GLLB-SC run on orthorhombic Al4P3As in Amm2, +2% equibiaxial strain in (001), other strain components zero finished: theoretical smallest direct gap = 2.603 eV
r2SCAN run on rhombohedral Ti4C3 (titanium carbide) in R3m, uniaxial strain ∥ [0001]: +2% finished: density of states within about 0.2 eV of the Fermi level = 0.409 states/eV per atom